Computed values

SiO2 (amorphous, free surface OH: 1.4 nm⁻²), etch step (*O)3SiF + HF(g) → (*O)2SiF2 + *OH (HF breaking the Si-O back bond, with a neighbouring group of the surface as the proton's relay), site: Si, initial bonds: F 1.58 Å, O 1.63 Å, O 1.63 Å, O 1.65 Å, bond broken: 1.63 Å, cell area: 1.45 nm²
functional: HSE06-D3(BJ)//r2SCAN+rVV10
remark: one patch of a glass that a learned potential made; one site of one small amorphous model; the surface is metastable, as it has a lower form
calculated energy gap Eg of the thin slab with its surface states prior to the reaction: 6.94 eV
HOMO level of the slab before the etch step (E_vac = 0): -8.98 eV
vacuum-referenced lowest unoccupied eigenvalue of the slab prior to the step: -2.03 eV